{"compound": "Sr₃GeO₅", "space_group": "P4̄3m, No. 215", "system": "at 15 GPa", "method": "DFT-HSE06", "a-axis lattice constant [Å]": 5.089, "mass per unit volume [g/cm³]": 5.234, "mean distance to the closest neighbouring atom [Å]": 2.039, "shortest center-to-vertex distance in the O coordination polyhedron [Å]": 1.715, "longest O–X distance (X = first-shell neighbor) [Å]": 2.692, "ΔV/V_0 [%]": -11.89}
{"compound": "ScLaZnIn", "space_group": "F4̄3m, No. 216", "method": "MS-PBEl", "density of states within about 0.2 eV of the Fermi energy [states/eV per atom]": 0.845, "Fermi velocity averaged over the Fermi surface [10⁵ m/s]": 3.073}
{"compound": "V₃PtN", "space_group": "Pmmm, No. 47", "method": "DFT-PBEsol", "density of states within about 0.2 eV of the Fermi energy [states/eV per atom]": 0.824, "arithmetic mean of the Voigt and Reuss shear moduli [GPa]": 124.5, "Young's modulus E in the Hill approximation [GPa]": 321.2, "ν (Hill average)": 0.290, "longitudinal sound speed in the polycrystalline material [km/s]": 6.405, "transverse elastic wave velocity in the polycrystal [km/s]": 3.483}
{"compound": "CaIr2C2", "space_group": "Fddd", "method": "OFR2", "formation energy [eV/atom]": 0.06}
{"compound": "MgCrO₄", "space_group": "P2₁/c, No. 14", "method": "DFT-HSE06", "mass per unit volume [g/cm³]": 1.632, "mean distance to the closest neighbouring atom [Å]": 1.672, "a-axis lattice constant [Å]": 5.822, "b lattice parameter [Å]": 9.916, "c-axis length [Å]": 11.47, "conventional unit-cell parameter β [deg]": 120.4}
{"compound": "Dy₂CuAu", "space_group": "Fm3̄m, No. 225", "method": "DFT-r2SCAN", "formation energy [eV/atom]": -0.35}
{"compound": "Ag₂SnGeAs₂", "space_group": "P1, No. 1", "method": "DFT-PBEsol", "mean atomic volume [Å^3/atom]": 22.5}
{"compound": "W₃Li₂", "space_group": "I4/mmm, No. 139", "method": "DFT (LDA)", "density of states within about 0.4 eV of the Fermi energy [states/eV per atom]": 0.782}
{"compound": "WMo₃Te₈", "space_group": "Imm2, No. 44", "system": "+3% biaxial strain in the (010) plane", "method": "rVV10", "remark": "without LO-TO splitting", "highest Γ-point phonon frequency [cm-1]": 264}
{"compound": "Y3Lu3Ru4In2", "space_group": "I4/mmm", "method": "PET-MAD-S 1.6 (machine-learned potential)", "mean atomic volume [Å^3/atom]": 21.0}
{"compound": "CsLi₂TeCl", "space_group": "I4mm, No. 107", "method": "DFT-PBEsol", "electron effective mass [mₑ]": 0.40}
{"compound": "In₃AlS₆", "space_group": "Cm, No. 8", "system": "at 6 GPa", "method": "HSE06+D3", "remark": "doubtful: two programs disagree under rVV10", "theoretical band gap [eV]": 1.04}
{"compound": "Pd3AuSn2", "space_group": "P-3m1", "method": "DFT-PBEsol", "theoretical band gap [eV]": 0.00}
{"compound": "Sc₂AlN", "space_group": "P6₃/mmc, No. 194", "method": "MACE-MPA-0 (machine-learned potential)", "elastic stiffness constant C44 [GPa]": 67.06, "ν (Hill average)": 0.185, "longitudinal sound speed in the polycrystalline material [km/s]": 7.401, "transverse elastic wave velocity in the polycrystal [km/s]": 4.599, "Θ_D (elastic) [K]": 600.5}
{"compound": "PrAuPb", "space_group": "P6₃mc, No. 186", "method": "DFT-HSE06", "theoretical band gap [eV]": 0.00}
{"compound": "ZnBiI", "space_group": "Cmcm, No. 63", "system": "+1.6% uniaxial strain along [001], other dimensions held", "method": "r2SCAN+D3(BJ)-ATM", "E(ε) − E(0) [meV atom⁻¹]": 1.403, "uniaxial stress σ (positive in tension) [GPa]": 0.769}
{"compound": "BaCaAu₂Ag₂", "space_group": "P3̄m1, No. 164", "method": "PET-OMAD-S (machine-learned potential)", "elastic stiffness constant C44 [GPa]": 15.81, "ν (Hill average)": 0.342, "longitudinal sound speed in the polycrystalline material [km/s]": 2.943, "transverse elastic wave velocity in the polycrystal [km/s]": 1.444, "Θ_D (elastic) [K]": 165.7}
{"compound": "GeSi₄C₅", "space_group": "I4̄, No. 82", "method": "HLE17", "hole effective mass (harmonic mean over directions) [mₑ]": 0.487}
{"compound": "Y2AsO2", "space_group": "I4/mmm", "method": "DFT-PBEsol", "mean atomic volume [Å^3/atom]": 17.7}
{"compound": "Sc₃Se₂S", "space_group": "Immm, No. 71", "system": "+2% uniaxial strain along [001]", "method": "DFT-PBEsol", "remark": "without LO-TO splitting", "highest Γ-point phonon frequency [cm-1]": 371}
{"compound": "CaO", "space_group": "P6₃/mmc, No. 194", "method": "DFT-PBEsol", "elastic stiffness constant C33 [GPa]": 205.0, "elastic stiffness constant C44 [GPa]": 61.68, "ν (Hill average)": 0.333, "experiment": "CaO (Fm-3m): Poisson's ratio = 0.21 (300 K, isotropic average from elastic moduli)"}
{"compound": "Al₂S₂Se", "space_group": "Immm, No. 71", "method": "PET-MAD-S 1.6 (machine-learned potential)", "remark": "without LO-TO splitting", "highest Γ-point phonon frequency [cm-1]": 400}
{"compound": "MgY2Ag", "space_group": "P4mm", "method": "PET-OMat-S (machine-learned potential)", "lowest ω_opt(Γ) (< 0 if imaginary) [cm-1]": 90.21}
{"compound": "CaScPO", "space_group": "Pmma, No. 51", "method": "DFT-HSE06", "mean atomic volume [Å^3/atom]": 19.7}
{"compound": "A15 Nb3Ge", "space_group": "Pm-3n", "system": "-1.5% uniaxial strain along [001]", "method": "OFR2", "density of states within about 0.2 eV of the Fermi energy [states/eV per atom]": 1.312, "E(ε) − E(0) [meV atom⁻¹]": 0.661, "uniaxial stress σ (positive in tension) [GPa]": -3.159}
{"compound": "Cs₂K₃LiF₆", "space_group": "C2, No. 5", "method": "PET-MAD-S 1.6 (machine-learned potential)", "formation energy [eV/atom]": -2.89}
{"compound": "AlInGa₂O₄F₄", "space_group": "Amm2, No. 38", "method": "vdW-DF2", "theoretical band gap [eV]": 1.41}
{"compound": "AlMoSiN", "space_group": "P63mc", "method": "DFT-PBEsol", "remark": "without LO-TO splitting", "highest Γ-point phonon frequency [cm-1]": 449}
{"compound": "RbAgTl₂BrCl₃", "space_group": "Pm, No. 6", "method": "DFT-HSE06", "theoretical band gap [eV]": 3.63}
{"compound": "Ir₂Zn₃", "space_group": "P3̄m1, No. 164", "method": "optB88-vdW", "mean atomic volume [Å^3/atom]": 16.2}
{"compound": "Sr₅LaMg₂Ag₄", "space_group": "I4/mmm, No. 139", "method": "DFT-PBEsol", "theoretical band gap [eV]": 0.00}
{"compound": "Be4ZrTi", "space_group": "Immm", "system": "+1% biaxial strain in the (001) plane", "method": "DFT-HSE06", "theoretical band gap [eV]": 0.00}